Relaxed structures from a DFT study of the P vacancy at the P core of the Lomer edge dislocation in InP (F-43m)

They can include metastable forms and reference structures, such as a clean host or a free molecule. Learned potentials proposed many of the starting structures, and made any amorphous part.

The defect in the dipole's cell (In280P279, charge +1), relaxed in r2SCAN:
559
Lattice="20.6708 -20.9767 -2.0937 20.6722 20.9767 2.0832 0 0 16.707" pbc="T T T"
P 27.448 -5.219 -0.051
In 20.701 -18.761 -0.006
P 22.855 -17.256 -0.007
P 18.728 -17.203 -0.006
In 21.258 -12.765 -0.005
In 25.388 -12.799 -0.007
In 17.21 -12.633 -0.004
In 13.137 -12.435 -0.003
P 23.343 -11.251 -0.007
P 27.547 -11.343 -0.009
P 19.284 -11.186 -0.004
P 11.018 -11.097 -0.002
P 15.237 -11.081 -0.002
In 8.948 -6.924 -0.002
In 13.096 -6.911 -0.003
In 17.22 -6.774 0.02
In 21.192 -6.711 0.001
In 25.347 -6.728 -0.002
In 29.618 -6.682 -0.023
In 33.823 -6.663 -0.012
P 11.018 -5.539 -0.002
P 6.931 -5.44 -0.002
P 15.114 -5.422 -0.002
P 23.232 -5.194 0.008
P 35.982 -5.18 -0.01
P 19.155 -5.141 0.048
P 31.714 -5.073 -0.015
In 9.646 -1.229 -0.003
In 12.384 -1.229 -0.004
In 5.719 -0.852 -0.002
In 1.568 -0.77 -0.001
In 16.311 -0.828 -0.005
In 20.472 -0.763 0.005
In 24.694 -0.71 -0.021
In 28.999 -0.657 -0.014
In 38.707 -0.735 -0.011
In 34.434 -0.644 -0.011
In 27.383 -3.758 2.039
P 25.143 -2.329 1.974
P 20.233 -20.207 2.083
In 23.117 -15.782 2.082
In 19.001 -15.737 2.083
P 25.272 -14.306 2.081
P 21.108 -14.242 2.082
P 17.119 -14.07 2.084
In 23.359 -9.751 2.082
In 27.549 -9.797 2.08
In 11.022 -9.69 2.086
In 15.228 -9.671 2.085
In 19.298 -9.739 2.085
P 8.915 -8.334 2.087
P 13.122 -8.318 2.086
P 17.284 -8.226 2.089
P 21.317 -8.2 2.082
P 25.453 -8.248 2.081
P 29.633 -8.217 2.075
In 11.024 -4.128 2.086
In 7.064 -4.021 2.086
In 14.99 -4.005 2.084
In 22.988 -3.711 2.105
In 36.146 -3.668 2.079
In 18.957 -3.637 2.147
In 31.751 -3.533 2.074
P 9.072 -2.581 2.086
P 12.974 -2.574 2.086
P 5.255 -2.285 2.087
P 16.789 -2.255 2.087
P 38.351 -2.207 2.078
P 29.421 -2.14 2.065
P 34.047 -2.115 2.079
In 8.489 2.004 2.086
In 13.498 2.008 2.084
In 4.204 2.18 2.087
In 17.748 2.21 2.088
In 26.075 2.216 2.065
In 37.285 2.258 2.077
In 29.909 2.756 2.07
In 33.472 2.774 2.074
P 10.999 3.211 2.085
P 6.448 3.613 2.086
P 15.526 3.631 2.079
P 19.766 3.753 2.083
P 27.78 4.043 2.088
P 35.58 4.083 2.077
P 31.681 4.474 2.079
In 8.936 8.01 2.084
In 13.09 8.011 2.081
In 17.305 8.181 2.079
In 21.447 8.194 2.085
In 25.496 8.31 2.083
In 29.582 8.524 2.082
P 11.016 9.605 2.082
P 15.15 9.631 2.081
P 19.365 9.705 2.083
P 23.428 9.761 2.083
P 27.472 9.859 2.082
In 25.528 14.137 2.081
In 17.368 14.233 2.083
In 21.518 14.228 2.082
P 19.483 15.746 2.083
P 23.591 15.741 2.082
P 20.949 -2.042 2.2
In 21.819 2.155 2.191
P 23.887 3.626 2.158
In 20.701 -18.761 4.172
P 22.856 -17.256 4.171
P 18.728 -17.204 4.172
In 21.259 -12.767 4.171
In 25.39 -12.799 4.17
In 17.209 -12.634 4.173
In 13.138 -12.436 4.172
P 23.344 -11.252 4.17
P 27.549 -11.343 4.17
P 19.285 -11.189 4.172
P 11.018 -11.098 4.173
P 15.237 -11.081 4.172
In 8.949 -6.924 4.175
In 13.097 -6.91 4.173
In 17.205 -6.795 4.173
In 21.206 -6.725 4.171
In 25.368 -6.735 4.17
In 29.623 -6.681 4.169
In 33.827 -6.664 4.169
P 11.019 -5.538 4.174
P 6.932 -5.44 4.175
P 15.114 -5.421 4.173
P 19.151 -5.186 4.171
P 23.249 -5.209 4.171
P 27.457 -5.206 4.17
P 35.985 -5.18 4.168
P 31.72 -5.072 4.169
In 9.646 -1.229 4.174
In 12.385 -1.226 4.175
In 25.383 -1.191 4.17
In 5.72 -0.851 4.176
In 1.569 -0.769 4.176
In 16.306 -0.833 4.172
In 29.12 -0.686 4.169
In 38.71 -0.734 4.167
In 34.441 -0.644 4.168
In 20.695 -0.245 4.171
P 7.929 0.613 4.175
P 14.09 0.628 4.173
P 3.75 0.735 4.176
P 18.233 0.794 4.172
P 26.802 0.842 4.17
P 36.697 0.832 4.167
P 30.608 1.393 4.168
P 32.837 1.388 4.168
In 11.002 4.806 4.174
In 6.642 5.104 4.175
In 15.355 5.115 4.172
In 19.542 5.225 4.171
In 23.693 5.212 4.171
In 27.69 5.496 4.169
In 35.694 5.517 4.168
In 31.696 5.831 4.168
P 8.906 6.447 4.174
P 13.098 6.452 4.173
P 17.396 6.682 4.172
P 21.591 6.711 4.171
P 25.58 6.865 4.17
P 29.58 7.125 4.169
P 33.799 7.143 4.168
In 11.032 11.159 4.172
In 15.17 11.175 4.172
In 19.354 11.209 4.172
In 23.419 11.213 4.17
In 27.492 11.269 4.17
P 17.268 12.714 4.172
P 21.402 12.748 4.171
P 25.442 12.714 4.17
P 13.1 12.765 4.172
In 19.708 17.233 4.172
In 23.82 17.206 4.171
P 21.838 18.753 4.171
P 20.948 -2.042 6.142
In 22.987 -3.71 6.237
In 18.956 -3.638 6.196
In 21.819 2.156 6.153
P 23.886 3.627 6.184
P 27.78 4.043 6.25
P 20.232 -20.207 6.261
In 23.119 -15.781 6.259
In 19.002 -15.736 6.26
P 25.274 -14.306 6.259
P 21.109 -14.242 6.26
P 17.12 -14.069 6.261
In 23.36 -9.751 6.258
In 27.55 -9.797 6.259
In 11.023 -9.69 6.261
In 15.229 -9.672 6.26
In 19.298 -9.74 6.259
P 8.915 -8.335 6.263
P 13.122 -8.319 6.26
P 17.284 -8.226 6.256
P 21.317 -8.2 6.26
P 25.453 -8.249 6.259
P 29.634 -8.218 6.263
In 11.022 -4.131 6.264
In 7.064 -4.023 6.264
In 14.989 -4.006 6.263
In 27.383 -3.758 6.3
In 36.146 -3.668 6.257
In 31.751 -3.532 6.263
P 9.071 -2.582 6.262
P 12.973 -2.577 6.263
P 5.255 -2.285 6.264
P 16.788 -2.255 6.258
P 38.351 -2.207 6.256
P 29.421 -2.139 6.273
P 34.047 -2.115 6.257
In 8.489 2.005 6.263
In 13.499 2.009 6.262
In 4.205 2.18 6.265
In 17.747 2.21 6.256
In 26.075 2.216 6.276
In 37.285 2.258 6.256
In 29.908 2.755 6.266
In 33.472 2.773 6.262
P 11 3.212 6.263
P 6.449 3.613 6.263
P 15.526 3.632 6.266
P 19.765 3.753 6.26
P 35.579 4.082 6.258
P 31.68 4.472 6.257
In 8.937 8.01 6.263
In 13.091 8.01 6.264
In 17.305 8.181 6.265
In 21.447 8.194 6.257
In 25.497 8.31 6.257
In 29.582 8.524 6.256
P 11.017 9.605 6.263
P 15.151 9.631 6.263
P 19.365 9.705 6.261
P 23.428 9.761 6.258
P 27.472 9.858 6.258
In 25.528 14.137 6.259
In 17.371 14.233 6.262
In 21.519 14.228 6.26
P 19.485 15.746 6.261
P 23.592 15.742 6.26
P 25.143 -2.329 6.366
In 20.703 -18.761 8.349
P 22.858 -17.256 8.348
P 18.731 -17.203 8.349
In 21.259 -12.765 8.348
In 25.39 -12.799 8.348
In 17.21 -12.633 8.349
In 13.138 -12.435 8.348
P 23.344 -11.251 8.348
P 27.549 -11.344 8.348
P 19.284 -11.186 8.348
P 11.018 -11.099 8.348
P 15.237 -11.081 8.347
In 13.095 -6.913 8.349
In 17.219 -6.775 8.325
In 21.192 -6.711 8.341
In 25.347 -6.728 8.342
In 33.824 -6.662 8.348
P 15.112 -5.424 8.349
P 23.231 -5.194 8.333
P 35.984 -5.18 8.345
P 19.154 -5.142 8.295
In 9.646 -1.228 8.35
In 16.311 -0.828 8.349
In 20.471 -0.764 8.337
In 38.707 -0.734 8.345
In 34.434 -0.644 8.347
P 14.094 0.622 8.347
P 18.284 0.754 8.332
P 22.474 0.78 8.284
P 36.694 0.832 8.345
P 30.586 1.379 8.35
P 32.819 1.379 8.345
In 23.667 5.153 8.299
In 27.689 5.491 8.338
In 35.695 5.518 8.346
In 31.695 5.832 8.345
P 21.599 6.704 8.338
P 25.557 6.83 8.318
P 29.578 7.124 8.341
P 33.799 7.144 8.343
In 23.42 11.211 8.346
In 27.493 11.267 8.346
P 21.404 12.747 8.348
P 25.443 12.712 8.346
In 19.709 17.233 8.35
In 23.821 17.205 8.349
P 21.839 18.752 8.348
In 8.945 -6.931 8.355
In 29.619 -6.681 8.361
P 11.015 -5.543 8.352
P 6.931 -5.443 8.352
P 27.448 -5.219 8.39
P 31.714 -5.072 8.352
In 12.384 -1.228 8.351
In 5.719 -0.851 8.353
In 1.568 -0.769 8.354
In 24.694 -0.71 8.362
In 28.999 -0.656 8.353
P 7.928 0.614 8.352
P 3.75 0.735 8.353
P 26.719 0.82 8.354
In 11.007 4.805 8.353
In 6.644 5.104 8.352
In 15.363 5.111 8.359
In 19.563 5.208 8.368
P 8.909 6.447 8.352
P 13.105 6.449 8.354
P 17.41 6.67 8.352
In 11.032 11.159 8.354
In 15.172 11.175 8.353
In 19.356 11.208 8.351
P 17.27 12.713 8.351
P 13.101 12.765 8.353
P 20.231 -20.208 10.437
In 23.119 -15.78 10.437
In 19.003 -15.734 10.437
P 25.275 -14.306 10.436
P 21.11 -14.239 10.437
P 17.122 -14.067 10.439
In 27.542 -9.794 10.434
In 11.019 -9.694 10.438
In 15.232 -9.664 10.429
In 19.293 -9.733 10.434
In 23.354 -9.746 10.434
P 8.904 -8.349 10.439
P 13.118 -8.321 10.437
P 17.285 -8.21 10.417
P 21.311 -8.193 10.429
P 25.445 -8.244 10.433
P 29.629 -8.219 10.447
In 11.013 -4.132 10.439
In 7.059 -4.023 10.439
In 14.974 -4.009 10.438
In 18.889 -3.746 10.428
In 23.002 -3.729 10.435
In 27.27 -3.656 10.441
In 36.136 -3.666 10.433
In 31.716 -3.515 10.435
P 9.065 -2.58 10.438
P 12.961 -2.579 10.44
P 5.251 -2.285 10.441
P 16.779 -2.266 10.434
P 20.876 -2.201 10.432
P 25.041 -2.204 10.434
P 38.346 -2.208 10.432
P 29.377 -2.121 10.439
P 34.034 -2.115 10.433
In 8.494 2.005 10.44
In 13.523 2.008 10.438
In 4.207 2.181 10.442
In 17.815 2.179 10.43
In 21.998 2.216 10.418
In 26.11 2.247 10.442
In 37.289 2.257 10.433
In 29.928 2.765 10.439
In 33.479 2.765 10.434
P 11.011 3.208 10.439
P 6.452 3.613 10.44
P 15.572 3.609 10.437
P 19.842 3.712 10.435
P 23.985 3.747 10.426
P 27.815 4.066 10.434
P 35.584 4.08 10.434
P 31.702 4.479 10.435
In 8.938 8.01 10.441
In 13.095 8.009 10.444
In 17.313 8.173 10.443
In 21.456 8.185 10.432
In 25.49 8.284 10.414
In 29.582 8.522 10.43
P 11.02 9.604 10.443
P 15.157 9.626 10.441
P 19.372 9.699 10.436
P 23.434 9.754 10.431
P 27.464 9.843 10.425
In 25.528 14.133 10.436
In 17.37 14.233 10.439
In 21.52 14.225 10.438
P 19.486 15.745 10.438
P 23.592 15.739 10.437
In 20.703 -18.761 12.525
P 22.857 -17.256 12.524
P 18.731 -17.203 12.525
In 21.256 -12.76 12.525
In 25.386 -12.796 12.524
In 17.209 -12.627 12.526
In 13.146 -12.424 12.528
P 27.546 -11.342 12.523
P 19.283 -11.178 12.526
P 23.34 -11.247 12.524
P 11.02 -11.097 12.53
P 15.244 -11.064 12.527
In 8.941 -6.933 12.524
In 13.089 -6.912 12.526
In 17.189 -6.815 12.526
In 21.192 -6.724 12.525
In 25.351 -6.728 12.523
In 33.814 -6.657 12.521
In 29.589 -6.65 12.522
P 11.009 -5.544 12.525
P 6.928 -5.442 12.527
P 15.106 -5.427 12.527
P 19.123 -5.202 12.525
P 23.233 -5.211 12.524
P 27.415 -5.172 12.523
P 35.978 -5.18 12.521
P 31.702 -5.064 12.522
In 9.642 -1.229 12.527
In 12.38 -1.226 12.527
In 5.718 -0.851 12.529
In 1.567 -0.769 12.53
In 16.303 -0.841 12.526
In 20.456 -0.751 12.525
In 24.677 -0.731 12.524
In 38.707 -0.735 12.52
In 28.98 -0.645 12.523
In 34.432 -0.645 12.521
P 7.927 0.615 12.528
P 14.094 0.619 12.526
P 3.749 0.735 12.53
P 18.275 0.744 12.525
P 22.475 0.771 12.525
P 26.702 0.818 12.524
P 36.693 0.832 12.521
P 30.587 1.378 12.522
P 32.821 1.379 12.522
In 11.013 4.803 12.528
In 6.645 5.104 12.529
In 15.383 5.099 12.526
In 19.584 5.187 12.525
In 23.707 5.217 12.525
In 27.704 5.503 12.523
In 35.697 5.518 12.522
In 31.707 5.837 12.524
P 8.913 6.445 12.528
P 13.119 6.439 12.527
P 17.43 6.658 12.526
P 21.604 6.71 12.525
P 25.594 6.874 12.524
P 29.593 7.133 12.523
P 33.809 7.152 12.524
In 11.03 11.161 12.533
In 15.172 11.176 12.527
In 19.359 11.203 12.526
In 23.423 11.2 12.524
In 27.482 11.245 12.523
P 17.272 12.71 12.526
P 21.408 12.741 12.525
P 25.443 12.705 12.523
P 13.099 12.765 12.529
In 19.705 17.233 12.525
In 23.817 17.205 12.524
P 21.835 18.752 12.525
P 20.231 -20.208 14.613
In 23.117 -15.78 14.612
In 19.001 -15.734 14.613
P 25.272 -14.305 14.611
P 21.108 -14.239 14.612
P 17.12 -14.066 14.613
In 27.542 -9.794 14.611
In 11.023 -9.69 14.618
In 15.234 -9.663 14.624
In 19.294 -9.733 14.618
In 23.354 -9.746 14.614
P 8.914 -8.335 14.617
P 13.121 -8.318 14.616
P 17.286 -8.209 14.635
P 21.311 -8.193 14.62
P 25.445 -8.244 14.613
P 29.629 -8.219 14.597
In 11.012 -4.133 14.614
In 7.059 -4.023 14.615
In 14.974 -4.009 14.615
In 18.889 -3.746 14.622
In 23.003 -3.729 14.614
In 27.27 -3.656 14.605
In 36.136 -3.667 14.609
In 31.716 -3.515 14.609
P 9.065 -2.58 14.616
P 12.961 -2.58 14.614
P 5.251 -2.285 14.617
P 16.779 -2.266 14.617
P 20.877 -2.201 14.617
P 25.041 -2.204 14.614
P 38.346 -2.208 14.608
P 29.377 -2.121 14.607
P 34.034 -2.115 14.609
In 8.494 2.004 14.617
In 13.523 2.007 14.615
In 4.206 2.18 14.618
In 17.815 2.179 14.62
In 21.998 2.216 14.631
In 26.11 2.247 14.606
In 37.289 2.257 14.608
In 29.928 2.764 14.606
In 33.479 2.764 14.61
P 11.011 3.208 14.615
P 6.452 3.612 14.617
P 15.572 3.609 14.615
P 19.843 3.712 14.615
P 23.985 3.747 14.623
P 27.815 4.066 14.612
P 35.584 4.08 14.61
P 31.702 4.478 14.611
In 8.935 8.011 14.615
In 13.096 8.006 14.611
In 17.313 8.172 14.609
In 21.456 8.185 14.617
In 25.491 8.284 14.634
In 29.584 8.523 14.615
P 11.02 9.599 14.614
P 15.157 9.625 14.612
P 19.372 9.698 14.616
P 23.434 9.754 14.617
P 27.465 9.844 14.622
In 25.526 14.133 14.61
In 17.366 14.234 14.613
In 21.517 14.225 14.611
P 19.483 15.745 14.613
P 23.59 15.739 14.612
P 7.928 0.613 16.704
P 14.094 0.622 16.705
P 3.75 0.735 16.706
P 18.285 0.754 16.718
P 26.719 0.82 16.694
P 36.694 0.832 16.696
P 30.586 1.378 16.695
P 32.819 1.378 16.699
In 11.006 4.804 16.701
In 6.642 5.104 16.705
In 15.364 5.11 16.694
In 19.563 5.208 16.682
In 27.69 5.492 16.708
In 35.695 5.52 16.696
In 31.698 5.836 16.698
P 8.908 6.446 16.704
P 13.105 6.447 16.7
P 17.41 6.67 16.699
P 21.6 6.703 16.711
P 25.558 6.829 16.729
P 29.579 7.124 16.704
P 33.802 7.149 16.697
In 11.029 11.16 16.698
In 15.17 11.176 16.699
In 19.355 11.208 16.7
In 23.419 11.211 16.702
In 27.492 11.267 16.701
P 17.268 12.713 16.701
P 21.403 12.747 16.701
P 25.442 12.712 16.701
P 13.098 12.765 16.7
In 19.705 17.232 16.701
In 23.817 17.204 16.7
P 21.835 18.752 16.701
P 22.475 0.781 16.766
In 23.667 5.153 16.75
